Calculated properties

compound  symmetry  method  shear modulus G [GPa]  Young's modulus E [GPa]
orthorhombic perovskite CaCrO$_{3}$  -  r²SCAN+U  109  277
orthorhombic MgGeP$_{2}$  No. 33  r2SCAN  35  89
Co2Si3P  Pn-3m  r2SCAN  66.7  177
triclinic Cd(NH$_{3}$)$_{4}$C$_{2}$O$_{4}$  No. 2  r²SCAN+rVV10  6  17
monoclinic CuAl$_{3}$PN$_{5}$  No. 4  r2SCAN  112  284
tetragonal MoGeSi  No. 107  r2SCAN  173  401
triclinic TaS$_{2}$Cl$_{2}$  No. 2  r2SCAN  13  33
monoclinic SrHf$_{20}$Se$_{12}$  No. 11  r2SCAN  57  144
trigonal BiTa$_{3}$Nb$_{15}$Sb$_{10}$Te$_{31}$  No. 156  r²SCAN+rVV10  71  172
YAl15N16  P-42m  r2SCAN  107  273
hexagonal ScAlN$_{2}$  No. 186  r2SCAN  100  255
C40 TaGe2  P6422  r2SCAN  116  282
rhombohedral CaGe$_{3}$  No. 166  r²SCAN+rVV10  45  109
tetragonal Pt$_{7}$Si$_{2}$Bi  No. 139  r2SCAN  52  145
orthorhombic Hf$_{3}$Si$_{2}$As$_{4}$  No. 59  r2SCAN  77  192
tetragonal Ti$_{3}$Cd$_{2}$Al  No. 99  r2SCAN  47  122